diamond cubic Si (Fd-3m), interstitial vanadium (V, which isn't a vacancy), charge +2, spin 3/2, about Td symmetry, nucleus: Si with 4 Si at 2.35 to 2.36 Å, 5.96 Å from the atom with the most spin, mean of 12 alike by PBEsol on HSE06 geometries -> Voronoi spin population of the atom 0.007 electrons
NH2/NH-terminated β-Si3N4(0001) (6.0 NH2 nm⁻², 6.0 NH nm⁻²), band of the N-H stretch of weakly hydrogen-bonded NH bonded to two Si (2 modes per cell) at the reacting site before the step N-H* + Si(nPr)Cl3 → N-Si(nPr)Cl2* + HCl, 1.5 nm² cell by DFT-PBEsol -> d_avg of the bonds involved in the stretching mode 1.040 Å
interstitial O in amorphous Ga2O3, at a site where it rests at charge 0 as a peroxide ion, with O bonded to Ga at 1.95 Å, Ga at 2.01 Å, and O bonded to Ga at 2.02 Å, Ga at 2.13 Å, Fermi level at the conduction band minimum, against ½O2 by hybrid DFT (HSE06) (remark: a learned potential made the glass; not checked against measurements, and a related check on crystals missed; a single hole may be bound too weakly; one site in one model) -> formation energy in charge state -1 0.32 eV
individual Ru atom on a free-standing 1H-WSe2 membrane with a single-atom W vacancy, where it lands from below by r²SCAN+rVV10 (remark: this method missed its lab check) -> z (mid-plane of the sheet = 0) -2.51 Å
rhombohedral PZT 50/50 (R3m), point defect Ta(i) by hybrid DFT (HSE06) (remark: a lower state may be missing; the guest may have taken a host atom's site; spin-orbit coupling matters here, and is left out; less sure for a partly filled d or f shell; an unsure finite-size correction; the host's gap is unsure; this method missed its lab check) -> charge-state transition level (5+/4+) referenced to the VBM 2.39 eV, charge-state transition level (5+/4+) under the CBM 1.54 eV
cubic rocksalt (B1) Al0.75Sc0.25N with 16.7% gadolinium substitution on the cation sublattice, stress-free, one quasi-random Al28Sc12Gd8N48 cell by DFT-PBEsol (remark: not checked against measurements) -> a-axis length 4.363 Å
ZrSiO4 (amorphous), reaction Zr-O + H2O → Zr-OH + H-O of one molecule with one Zr-O bond, at one 2.02 Å bond picked for a low product, with the attacked Zr bonded to 6 O, and the leaving O to 3 Zr at angles of 92° and 159° to the bond by rev-vdW-DF2 on r²SCAN+rVV10 geometries (remark: the same calculation in r2SCAN+rVV10 missed its lab check on reaction energies; a learned potential made the glass; other bonds change too; the search is unsure in glasses with a metal; the attacked bond doesn't fully break) -> ΔEr with respect to the isolated gas molecule and the empty glass host (exothermic if < 0) -1.31 eV
Pca2_1 ZrO2:(Al,Gd) with 3.12% Al and 3.12% Gd on the cation sublattice and 1.56% charge-compensating V_O on the O sublattice, stress-free, one quasi-random Zr30AlGdO63 cell, single domain, axis 1 the long one and 3 along the polarization as counted from fluorite by DFT (r2SCAN) (remark: not checked against measurements) -> piezoelectric coefficient d33 -2.1 pm/V, piezoelectric coefficient d31 -4.7 pm/V, piezoelectric coefficient d32 -2.5 pm/V, piezoelectric coefficient d15 -3.9 pm/V, piezoelectric coefficient d24 11.0 pm/V, d33,f piezo coefficient of a clamped thin film (c-axis direction) -4.07 pm/V
fluorinated bixbyite In2O3(111), 3.4 bridging F nm⁻², after 2.3 O nm⁻² were each replaced by 2 F, 1.78 nm² cell by r²SCAN+rVV10 (remark: a rebuilt layer, which a real surface needn't reach) -> highest occupied energy level of the slab with respect to vacuum -7.56 eV, lowest unoccupied state of the slab, referenced to the vacuum level -5.72 eV
(0001) face of bare ruthenium, ordered monolayer of the sulfonic acid C12H26O3S (R-SO3H → RSO3* + ½ H2, R = dodecyl), 3.17 molecules per nm², 1 per cell by optB88-vdW on rev-vdW-DF2 geometries (remark: not checked against measurements; noisy by about 0.05 eV) -> substrate work function before coating 5.32 eV
gas-phase oxidative addition Ir(acac)(cod) + HCl → IrH(acac)(cod)Cl, acac: acetylacetonate, cod: 1,5-cyclooctadiene by ωB97M-V//ωB97X-D3(BJ) -> Eckart tunnelling factor κ at 100 °C for the highest TS 1.2, Eckart tunnelling factor κ at 200 °C for the highest TS 1.1, Eckart tunnelling factor κ at 300 °C for the highest TS 1.1, Eckart tunnelling factor κ at 400 °C for the highest TS 1.1
(101) surface of α-cristobalite SiO2 with 4.9 Q³ silanols/nm², band of the torsion of OH bonded to Si (one mode per cell) at the reacting site after the step Hf-O-H* + ZrCl4 → Hf-O-ZrCl3* + HCl (earlier: HfCl4 binds at O-H and loses Cl as HCl, then H2O replaces the grafted group's Cl with OH, releasing HCl (three times)), 1.6 nm² cell by r²SCAN+rVV10 (remark: the product may have lower forms; less sure, as it couples to atoms that were held) -> fraction of the band's vibrational character from the assigned motion 54 %